{"compound": "Ba3Ge4", "space_group": "Immm", "system": "(010) surface, 12.4 Å film", "method": "r2SCAN+SOC", "remark": "doubtful: it includes the strain energy of another functional's geometry", "surface energy γ [J/m²]": 0.81}
{"compound": "HfTiPd", "space_group": "Pnma", "method": "r2SCAN+rVV10", "electronic density of states near the Fermi level (within about 0.4 eV) [states/eV per atom]": 1.042}
{"compound": "Cu4 Mo1 Pt5", "space_group": "P4/mmm", "system": "Pd substituting for Pt (PdPt) (site 2 of 3), x_Pd = 10%", "method": "r²SCAN", "unit-cell edge length a [Å]": 2.765, "cell parameter along the c axis [Å]": 18.02, "mean distance between the dopant and its 12 nearest neighbours [Å]": 2.724, "change in cell volume per atom [%]": -0.125}
{"compound": "Hf3ZrS3Se5", "space_group": "P1", "system": "Br substituting for Se (site 1 of 5), 1 in 10", "method": "PBEsol", "remark": "doubtful: it includes the strain energy of another functional's geometry", "energy of substitution [eV]": -0.39}
{"compound": "Al3 Ni2 Y1", "space_group": "P6/mmm", "system": "neutral vacant Al site (VAl) (site 1 of 2), 36-atom supercell, referenced to the pure elements", "method": "r2SCAN+SOC", "E_form [eV]": 3.05}
{"compound": "B4 Rh4 Y1", "space_group": "P42/nmc", "system": "C substituting for B (CB), 1-in-16 replacement", "method": "HSE06", "energy of substitution [eV]": 1.86}
{"compound": "Cl6 Cs1 I1", "space_group": "R-3m", "system": "(11-20) surface plane, 10.0 Å thick", "method": "LDA", "surface energy γ [J/m²]": 0.10}
{"compound": "Al2 O7 Rb2 Sb2", "space_group": "P-3m1", "system": "F substituting for O (FO) (5-fold site), 1-in-14 replacement", "method": "MS-B86bl", "remark": "doubtful: it includes the strain energy of another functional's geometry", "energy of substitution [eV]": 0.17}
{"compound": "D022 TaAl3", "space_group": "I4/mmm", "system": "Ru substituting for Al (RuAl) (site 1 of 2), 1-in-27 replacement", "method": "LDA", "electronic density of states near the Fermi level (within about 0.4 eV) [states/eV per atom]": 0.334}
{"compound": "Pb5CdSe3Te3", "space_group": "P3m1", "system": "Sb substituting for Te (site 3 of 3), 1 in 12", "method": "optB88-vdW", "calculated width of the largest electronic gap close to E_F [eV]": 0.536, "calculated gap between the highest occupied and lowest unoccupied levels [eV]": 0.000}
{"compound": "La1 Pt1", "space_group": "Cmcm", "system": "neutral La on the Pt site (LaPt), 24-atom cell, La-rich growth conditions", "method": "PBEsol", "E_form [eV]": 1.13}
{"compound": "Ge1 Ni1 Zr1", "space_group": "Pnma", "system": "(001) surface plane, 3.6 Å thick", "method": "LDA", "remark": "doubtful: it includes the strain energy of another functional's geometry", "surface energy γ [J/m²]": 2.32}
{"compound": "S2 Te4 Zr3", "space_group": "P3m1", "system": "Bi substituting for Zr (BiZr) (site 2 of 3), 1-in-12 replacement", "method": "r2SCAN+D3(BJ)-ATM", "energy of substitution [eV]": 3.66}
{"compound": "Ag2 Si1 Te3", "space_group": "Cmc21", "system": "(010) surface plane, 11.4 Å thick", "method": "HSE06", "calculated energy band gap [eV]": 1.50}
{"compound": "Ba1 Ge1 Si1", "space_group": "P213", "method": "HSE06", "alloy formation enthalpy from the P4332 parent compounds BaSi2 and BaGe2 [meV/atom]": 12.09}
{"compound": "Al2 Ti1 V1", "space_group": "P4/mmm", "system": "neutral vacant Al site (Va_Al), 36-atom simulation cell", "method": "rMS-RPBEl", "electronic density of states near the Fermi level (within about 0.4 eV) [states/eV per atom]": 0.770}